* WO2(OH)2(H2O)2 + C7H6O3 = WO(C7H4O3)(OH)2(H2O) + 2 H2O (aqueous), ligand, in any protonation state: salicylate: PBE0-D3(BJ)/SMD//B3LYP-D4 with 12 explicit outer waters (remark: not checked against measurements, and ωB97M-V/SMD's mean absolute error on binding constants is 2.5 log units) log10 equilibrium constant (25 °C) 3.2
* conversion of [ReO3(OH)(H2O)] to [ReO3(C3H3O4)(H2O)2] by uptake of one C3H4O4 molecule in water, ligand, in any protonation state: malonate: ωB97M-V/SMD//B3LYP-D4 with no outer waters (remark: not checked against measurements, and ωB97M-V/SMD's mean absolute error on binding constants is 9.3 log units) log10 equilibrium constant (25 °C) -4.1, standard reaction Gibbs energy at 25 °C 23.5 kJ/mol
* the aqueous equilibrium [Zr(OH)2(H2O)6]²⁺ + C2H5NO2 ⇌ [Zr(C2H4NO2)(OH)(H2O)4]²⁺ + 3 H2O, ligand, in any protonation state: acetohydroxamate: PBE0-D3(BJ)/SMD//B3LYP-D4 with 12 explicit outer waters (remark: not checked against measurements, and ωB97M-V/SMD's mean absolute error on binding constants is 2.5 log units) log10 equilibrium constant (25 °C) 10.8
* [Hf(H3SiO4)(OH)(H2O)5]²⁺(aq) + H4SiO4(aq) ⇌ [Hf(H3SiO4)2(H2O)6]²⁺(aq), ligand, in any protonation state: silicate: ωB97M-V/SMD//B3LYP-D4 with no outer waters (remark: not checked against measurements, and ωB97M-V/SMD's mean absolute error on binding constants is 9.3 log units) log10 equilibrium constant (25 °C) 1.1, standard reaction Gibbs energy at 25 °C -6.4 kJ/mol
* Hf(OH)4(H2O)2 + C4H6O4 = Hf(C4H4O4)(OH)2(H2O)2 + 2 H2O (aqueous), ligand, in any protonation state: succinate: r²SCAN-D4/SMD//B3LYP-D4 with 12 explicit outer waters (remark: not checked against measurements, and ωB97M-V/SMD's mean absolute error on binding constants is 2.5 log units) log10 equilibrium constant (25 °C) 4.4
* Mo(OH)4(H2O)2 + C3H4O4 = MoO(C3H2O4)(H2O)3 + 2 H2O (aqueous), ligand, in any protonation state: malonate: r²SCAN-D4/SMD//B3LYP-D4 with 12 explicit outer waters (remark: not checked against measurements, and ωB97M-V/SMD's mean absolute error on binding constants is 2.5 log units) log10 equilibrium constant (25 °C) -0.4
* the aqueous equilibrium [Ge(OH)4] + C7H6O3 ⇌ [Ge(C7H5O3)(OH)3(H2O)], ligand, in any protonation state: salicylate: ωB97M-V/SMD//B3LYP-D4 with 12 explicit outer waters (remark: not checked against measurements, and ωB97M-V/SMD's mean absolute error on binding constants is 2.5 log units) log10 equilibrium constant (25 °C) -1.6, standard reaction Gibbs energy at 25 °C 8.9 kJ/mol
* reaction [Zr(OH)4(H2O)2] + C8H6O4 ⇌ [Zr(C8H4O4)(OH)2(H2O)3] + H2O in aqueous solution, ligand, in any protonation state: phthalate: ωB97M-V/SMD//B3LYP-D4 with no outer waters (remark: not checked against measurements, and ωB97M-V/SMD's mean absolute error on binding constants is 9.3 log units) log10 equilibrium constant (25 °C) 7.9, standard reaction Gibbs energy at 25 °C -45.3 kJ/mol
* aqueous-phase conversion of [TaF(OH)5]⁻ to [TaOF2(OH)2(H2O)]⁻ by HF with release of H2O: r²SCAN-D4/SMD//B3LYP-D4 with 12 explicit outer waters (remark: not checked against measurements, and ωB97M-V/SMD's mean absolute error on binding constants is 2.5 log units) log10 equilibrium constant (25 °C) 7.6
* ligand exchange between [WO2(C2O4)(OH)2]²⁻ and C2H2O4 in water (yielding [WO2(C2HO4)(C2O4)(OH)]²⁻ + H2O), ligand, in any protonation state: oxalate: ωB97M-V/SMD//B3LYP-D4 with no outer waters (remark: not checked against measurements, and ωB97M-V/SMD's mean absolute error on binding constants is 9.3 log units) log10 equilibrium constant (25 °C) 5.8, standard reaction Gibbs energy at 25 °C -33.1 kJ/mol
* reaction [TeO(OH)2(H2O)2] + H2O2 ⇌ [Te(HO2)(OH)3(H2O)] + H2O in aqueous solution, ligand, in any protonation state: peroxide: PBE0-D3(BJ)/SMD//B3LYP-D4 with 12 explicit outer waters (remark: not checked against measurements, and ωB97M-V/SMD's mean absolute error on binding constants is 2.5 log units) log10 equilibrium constant (25 °C) -1.0
* solution-phase reaction [AsO2(C2H3O2)(OH)]⁻ + C2H4O2 ⇌ [AsO(C2H3O2)2(OH)2]⁻ in water, ligand, in any protonation state: acetate: r²SCAN-D4/SMD//B3LYP-D4 with no outer waters (remark: not checked against measurements, and ωB97M-V/SMD's mean absolute error on binding constants is 9.3 log units) log10 equilibrium constant (25 °C) -2.0